{"compound": "Mg5In6Ga", "space_group": "Immm, #71", "system": "(001) surface plane, 20.2 Å thick film", "method": "N12", "work function φ [eV]": 3.67}
{"compound": "Ca5PdAg4", "space_group": "P4/mmm, #123", "system": "(101) surface plane, 10.6 Å thick film", "method": "optB88-vdW", "work function φ [eV]": 3.29}